dried a-SiO2 with strained, exposed Si sites and 1.4 free OH/nm², RuO4 adsorbed, 1.45 nm² cell, gas at 10 Pa by transition-state theory on r2SCAN+rVV10 (remark: not checked against measurements; one patch of a glass that a learned potential made; the slab has a lower form) -> base-10 logarithm of the equilibrium fractional coverage of the intact adsorbate at 250 °C, without reactions -5.0
transition state in the aqueous cleavage of the Si-Si bond of SiH2(SiH3)-SiH3 (a cluster model of silicon) by HF with HCl, 3 further explicit waters, etchant at 1 mol/L, its parts already together, direct path with no adduct; at this point: Si-F forms, Si-Si breaks and 3 H transfers by B3LYP-D4/C-PCM -> Si-Si bond distance (bond to the leaving group) 3.019 Å, absolute value of the imaginary frequency 162 cm^-1, bond-forming Si–F distance 1.702 Å, ∠(incoming group···central atom–leaving group) 166 deg
O-adatom-covered TiSi(210) (Si-terminated, axes b < c < a), 0.97 nm² cell by RPBE//rev-vdW-DF2 (remark: not checked against measurements; the surface itself rearranges) -> mean reaction energy per adsorbate for forming the adlayer from O2(g), at 10.3 nm⁻² -3.33 eV, mean reaction energy per adsorbate for forming the adlayer from O2(g), at 12.3 nm⁻² -3.26 eV, mean reaction energy per adsorbate for forming the adlayer from O2(g), at 14.4 nm⁻² -3.23 eV
palladium silicide (Pd2Si) (#189), (0001)-oriented surface, outer planes as cut: Pd3Si/Pd3Si2/Pd3Si/Pd3Si2 at depths of 0.0/1.7/3.5/5.2 Å by rev-vdW-DF2 (remark: not checked against measurements) -> electron work function 4.86 eV [experiment: Pd2Si (P-62m): work function = 5.1 eV]
Si(001) surface covered with SiO2, Si dangling bond (backed by three Si, a model of the Pb1 centre) near the interface, 0.6 Å into the Si from interface 2, total charge 0, reaction: Si-H + NH3 → Si-NH2 + H2 by r2SCAN + harmonic transition-state theory (remark: one path at one site in one model; an end point may not be fully relaxed; more than one step, with one saddle converged; only H's modes are counted; no tunnelling; not checked against measurements) -> deuterium kinetic isotope effect (kH/kD) for the backward reaction at 125 °C 2.3, deuterium kinetic isotope effect (kH/kD) for the backward reaction at 400 °C 2.1
wurtzite AlN (0001) film sandwiched between short-circuited MoO2-terminated SrMoO3(001) electrodes, 8 cation planes thick, cubic perovskite SrMoO3 strained to fit the film, single domain by r2SCAN+rVV10 (remark: not checked against measurements) -> average out-of-plane polar displacement of cations relative to anions in the bulk 0.59 Å
amorphous InZnO_x (In/Zn = 1/1), O atom (bonded to 4 Zn; 3.74 Å from the defect) at an O vacancy holding two H (charge +2; as one H on metal and a hydroxyl; the missing O was bonded to 3 In and 1 Zn; nearest metals Zn at 1.9 Å, In at 2.2 Å, In at 2.2 Å, In at 2.7 Å and Zn at 3.3 Å) by LAK on r2SCAN geometries (remark: such values missed their lab check; a learned potential made the glass; the structure isn't a minimum in HSE06) -> NQCC C_Q for ¹⁷O 2.27 MHz
amorphous InZnO_x (In/Zn = 1/3), O atom (neighbours Zn at 1.89 Å (which has 4 O), Zn at 1.93 Å (4 O), Zn at 1.95 Å (4 O), Zn at 1.96 Å (4 O)), defect-free, quenched sample 4, 1 eV broadening, energy scale calibrated to ZnO's measured peak by LAK with a full core hole on r2SCAN geometries (remark: such values missed their lab check; a learned potential made the glass) -> O K-edge onset energy (σ = 0.25 Mb) 532.16 eV, center of mass of the O K-edge XAS spectrum between 528 and 548 eV 539.04 eV, O K-edge XANES peak energy (peak 1 of 3) 534.9 eV, photon energy of O K-edge absorption peak 2 of 3 537.8 eV, position of the 3rd of 3 oxygen K-edge X-ray absorption peaks 543.7 eV
[Ga(C2H8N2)2(H2O)2]³⁺ in aqueous solution, octahedral, singlet, ligand bound by 4 amine N; ligand, in any protonation state: ethylenediamine by ωB97M-V/SMD//B3LYP-D4 with no outer waters -> IAO charge on Ga 1.24 e, mean intrinsic atomic orbital charge per ethylenediamine ligand 0.65 e, mean net charge per inner-sphere water molecule in the intrinsic atomic orbital basis 0.23 e, maximum hydrogen IAO charge 0.447 e
Mo(110) (clean surface), Cl atom (in Cl2Ti; bonded to Ti, and to 3 Mo of the surface) of the adsorbed product of the step TiCl3* → TiCl2* + Cl* (earlier: TiCl4 dissociates at its bond to Cl), coverage 0.89 per nm² by r2SCAN+rVV10 (remark: the product may have lower forms) -> bond distance R(Cl–Ti) 2.39 Å, min. Cl-Mo bond length (to surface) 2.63 Å, longest Cl–Mo(surf) bond length 2.84 Å, Δz above the uppermost heavy atom of the adsorbate-free surface 2.2 Å
alpha-aluminum fluoride (#167), O substituting for F (OF), with the pure elements as reservoirs by rev-vdW-DF2 with HSE06 band edges (remark: not checked against measurements) -> defect formation enthalpy with the Fermi energy at midgap 3.52 eV, lowest-formation-energy charge state at midgap -1 e
wurtzite AlN co-doped with Zn (16.7% of cation sites) and Hf (16.7% of cation sites), (0001) film at +3% biaxial strain, one quasi-random Al32Zn8Hf8N48 cell by r2SCAN+rVV10 (remark: not checked against measurements) -> a-axis length 3.310 Å, lattice constant c 4.899 Å
dimethylaluminum chloride on clean GaAs(110), coverage 0.74 per nm², intact by HSE06-D3//r2SCAN+rVV10 (remark: the same calculation in r2SCAN+rVV10 missed its lab check; counts from the monomer, though the vapour can be largely dimers) -> electronic adsorption energy ΔE_ads, exothermic negative -1.82 eV
HZO (HfZrO4) (#7), Mg-C pair (MgHf–CO), polar orthorhombic phase, Hf and Zr in alternate (001) planes, charge +2, on the O site with 2 Hf at 2.04 to 2.13 Å and 1 Zr at 2.17 Å, atom: C with 2 O at 1.30 to 1.33 Å, 1 Hf at 2.34 Å and 1 Mg at 2.34 Å, part of the defect by r2SCAN -> QTAIM atomic charge of C in the ground state 1.09 e
amorphous InGaZnO4 (cooled at 3 K/ps), Ga atom (with a share of the trapped electrons; neighbours O at 1.90, 1.94 and 1.97 Å; nearest metal In at 2.71 Å; 1.58 Å from the defect) at an O vacancy holding one H (charge -1; as H on metal; the missing O was bonded to 1 In and 2 Ga; nearest metals Ga at 1.6 Å, In at 1.6 Å, Ga at 2.2 Å, In at 3.1 Å and Ga at 3.6 Å) by LAK on r2SCAN geometries (remark: such values missed their lab check; a learned potential made the glass; metals trap two of the electrons, and in HSE06 such forms are almost never as stable as charge +1) -> gallium-71 quadrupolar coupling C_Q -24.1 MHz, asymmetry parameter of the nuclear quadrupole interaction 0.06
the aqueous cleavage of the Si-O bond of Si(OH)2-O in the ring Si(OH)2O(SiH2O)3 (a cluster model of SiO2) by acid hydrolysis with H3O⁺, 3 further explicit waters, etchant at 1 mol/L, associative path by PBE0-D3(BJ)/SMD//B3LYP-D4 (remark: this method missed its lab check; the change with temperature is unreliable; probably too high, as the hydronium must stay beside the bond) -> log10 of the pseudo-first-order Eyring rate constant per bond in s⁻¹ at 80 °C and 1 mol/L etchant -2.1, log10 of the pseudo-first-order Eyring rate constant per bond in s⁻¹ at 160 °C and 1 mol/L etchant -1.3